(2×1) Si(100) with one hydrogen atom chemisorbed on each atom of the surface dimers, etch step (*Si)2(*SiH)Si• + C2F6(g) → (*Si)2(*SiH)SiF + CF3(CF2)(g) (the dangling bond taking F from C2F6), computational cell spanning 1.18 nm² in the surface plane
functional: transition-state theory on HSE06-D3(BJ)//r²SCAN+rVV10 with a ωB97M-V cluster correction
remark: r2SCAN+rVV10 missed its lab check on barriers; semilocal DFT tends to lower or remove radicals' barriers
log10 of the rate of crossing the barrier in s⁻¹ (from the gas at 1 Torr, per free site, 25 °C): -19.7
log10 of the rate of crossing the barrier in s⁻¹ (from the gas at 1 Torr, per free site, 250 °C): -10.2
log10 of the rate of crossing the barrier in s⁻¹ (from the gas at 1 Torr, per free site, 600 °C): -4.9
log10 of the rate constant of crossing the barrier in s⁻¹ (from the adsorbed state, 25 °C): -10.8
log10 of the rate constant of crossing the barrier in s⁻¹ (from the adsorbed state, 250 °C): -0.4

Ge(100)-(2×1), with one OH and one H on each dimer, and every OH on the same side of the row, reaction O-H* + InMe3 → O-InMe2* + CH4 (first ligand exchange), 1.28 nm² cell
functional: transition-state theory on ωB97M-V//r²SCAN+rVV10
remark: r2SCAN+rVV10 missed its lab check on barriers
log10 of the rate of crossing the barrier in s⁻¹ (from the gas at 1 Torr, per free site, 200 °C): 0.7
log10 of the rate of crossing the barrier in s⁻¹ (from the gas at 1 Torr, per free site, 300 °C): 0.6
log10 of the rate of crossing the barrier in s⁻¹ (from the gas at 1 Torr, per free site, 400 °C): 0.5
log10 of the rate constant of crossing the barrier in s⁻¹ (from the adsorbed state, 100 °C): 0.6
log10 of the rate constant of crossing the barrier in s⁻¹ (from the adsorbed state, 200 °C): 3.3
log10 of the rate constant of crossing the barrier in s⁻¹ (from the adsorbed state, 300 °C): 5.0